First-principles data

When C substituting for Be in α-beryllium monoxide (q = -2, C displaced from the lattice site on relaxation, similar to a vacancy–interstitial complex) is calculated with HSE06 (partly with r2SCAN force constants) + T-matrix (remark: not checked against measurements; the defect's scattering is probably a little low; a charged defect's resonance can depend on the cell's size), the f_res,min from the phonon scattering phase shifts, sharp or broad resonance is 5.2 THz.

We ran r2SCAN + T-matrix on the Zn interstitial in gallium(III) antimonide (GaSb) (neutral charge state) (remark: not checked against measurements) and found that its f_res,min from the phonon scattering phase shifts, sharp or broad resonance is 1.3 THz.

We ran PBEsol (partly with r2SCAN force constants) + T-matrix on a substitutional Cr atom in elemental silicon (Si) (charge state 0, 2 unpaired spins) (remark: not checked against measurements; leaves out scattering by the defect's spin or reorientation; from a small supercell, whose images affect the defect strongly) and found that its f_res,min from the phonon scattering phase shifts, sharp or broad resonance is 2.6 THz.

When the B interstitial in gallium monoarsenide (GaAs) (q = +1) is calculated with HSE06 (partly with r2SCAN force constants) + T-matrix (remark: not checked against measurements; the defect's scattering is probably a little low; a charged defect's resonance can depend on the cell's size; from a small supercell, whose images affect the defect strongly), the f_res,min from the phonon scattering phase shifts, sharp or broad resonance is 1.8 THz.

When H substituting for As in indium monoarsenide (InAs) (charge state 0, optimized geometry with off-center H, similar to an interstitial-vacancy complex) is calculated with PBEsol (partly with r2SCAN force constants) + T-matrix (remark: not checked against measurements; from a small supercell, whose images affect the defect strongly; the host's gap nearly or wholly closes in this functional; rough, as a distortion around the defect is nearly unstable), the f_res,min from the phonon scattering phase shifts, sharp or broad resonance is 1.1 THz.

We ran PBEsol (partly with r2SCAN force constants) + T-matrix on Ni on C's site in 4H-SiC (space group P63mc) (4H polytype, quasi-cubic (k) C site, charge +2, Ni relaxed off the site, like an interstitial beside a vacancy) (remark: not checked against measurements; the defect's scattering is probably a little low; a charged defect's resonance can depend on the cell's size; from a small supercell, whose images affect the defect strongly) and found that its f_res,min from the phonon scattering phase shifts, sharp or broad resonance is 3.2 THz.

We ran HSE06 (partly with r2SCAN force constants) + T-matrix on Hf substituting for B in cubic boron monophosphide (relaxed off-site Hf configuration, +1 charge state) (remark: not checked against measurements; from a small supercell, whose images affect the defect strongly) and found that its f_res,min from the phonon scattering phase shifts, sharp or broad resonance is 2.9 THz.

When vanadium substituting for Al in aluminium nitride (AlN) (charge state 0, 2 unpaired spins) is calculated with r2SCAN + T-matrix (remark: not checked against measurements; leaves out scattering by the defect's spin or reorientation), the f_res,min from the phonon scattering phase shifts, sharp or broad resonance is 4.8 THz.

We ran HSE06 (partly with r2SCAN force constants) + T-matrix on a substitutional Cl atom in cubic diamond (carbon) (q = +1) (remark: not checked against measurements; from a small supercell, whose images affect the defect strongly) and found that its f_res,min from the phonon scattering phase shifts, sharp or broad resonance is 11 THz.

We ran HSE06 (partly with r2SCAN force constants) + T-matrix on Sn substituting for Si in beta-trisilicon tetranitride (q = -2, Sn displaced from the lattice site on relaxation, similar to a vacancy–interstitial complex) (remark: not checked against measurements; the defect's scattering is probably a little low; a charged defect's resonance can depend on the cell's size; this method makes the pure crystal's conductivity far too high) and found that its f_res,min from the phonon scattering phase shifts, sharp or broad resonance is 3.2 THz.

When the B interstitial in zinc monoxide (ZnO) (q = +3) is calculated with HSE06 (partly with r2SCAN force constants) + T-matrix (remark: not checked against measurements; the defect's scattering is probably a little low; a charged defect's resonance can depend on the cell's size; rough, as an atom is too loosely held to be harmonic), the f_res,min from the phonon scattering phase shifts, sharp or broad resonance is 1.0 THz.

When V_Al in aluminium antimonide (AlSb) (q = -3) is calculated with PBEsol (partly with r2SCAN force constants) + T-matrix (remark: not checked against measurements; the defect's scattering is probably a little low; a charged defect's resonance can depend on the cell's size; the change in the bonds probably reaches beyond the atoms calculated; from a small supercell, whose images affect the defect strongly; a lower structure may have been missed; this charge state may not be the stable one), the f_res,min from the phonon scattering phase shifts, sharp or broad resonance is 2.7 THz.

We ran HSE06 (partly with r2SCAN force constants) + T-matrix on Si on O's site in alpha-Al2O3 (space group R-3c) (charge +4, Si relaxed off the site, like an interstitial beside a vacancy) (remark: not checked against measurements; the defect's scattering is probably a little low; a charged defect's resonance can depend on the cell's size) and found that its f_res,min from the phonon scattering phase shifts, sharp or broad resonance is 3.8 THz.

We ran HSE06 (partly with r2SCAN force constants) + T-matrix on Sn on Ga's site in ZnInGaO4 (space group R3m) (ordered model, charge +1) (remark: not checked against measurements; the defect's scattering is probably a little low; a charged defect's resonance can depend on the cell's size; the real, disordered material conducts heat much less well) and found that its f_res,min from the phonon scattering phase shifts, sharp or broad resonance is 4.1 THz.

When Pt on Ge's site in zinc-blende GeSi (space group F-43m) (ordered model, neutral) is calculated with PBEsol (partly with r2SCAN force constants) + T-matrix (remark: not checked against measurements; rough, as its electronic state depends on the k-points; the real, disordered material conducts heat much less well; rough, as an atom is too loosely held to be harmonic; the force constants are rough), the f_res,min from the phonon scattering phase shifts, sharp or broad resonance is 0.66 THz.